DFT results

Na2ZnHfSeS3 (space group #8) by r²SCAN -> energy of formation -1.32 eV/atom
MgCd2Zn2S5 (space group #44) by GGA-PBEsol -> energy of formation -0.86 eV/atom
Sr4SSe3 (space group #65) by GGA-PBEsol -> energy of formation -2.11 eV/atom
NiCo3 (space group Pm-3m) by r²SCAN -> energy of formation -0.03 eV/atom
In2Al5As6Sb (space group R3m) by WC (remark: doubtful: it includes the strain energy of another functional's geometry) -> energy of formation -0.31 eV/atom
TiAgAl (space group #194) by MACE-MPA-0 (machine-learned potential) -> energy of formation -0.16 eV/atom
MgTi2Sn (space group #123) by SCAN (remark: doubtful: it includes the strain energy of another functional's geometry) -> energy of formation -0.24 eV/atom
Sc2CoPt3Ag2 (space group #69) by PET-OMat-S (machine-learned potential) -> energy of formation -0.60 eV/atom
MgCu5 (space group #191) by mBEEF -> energy of formation -0.05 eV/atom
Sn3Se4Te2 (space group #164) by r2SCAN+rVV10 -> energy of formation -0.31 eV/atom
Rb2NaInI4 (space group #10) by GGA-PBEsol -> energy of formation -1.30 eV/atom
GaAl3As3Sb (space group #160) by DFT-LDA -> energy of formation -0.33 eV/atom